{"compound": "ordered GaSe0.75S0.25", "space_group": "P3m1, No. 156", "method": "DFT-LDA", "enthalpy of formation [eV/atom]": -0.58}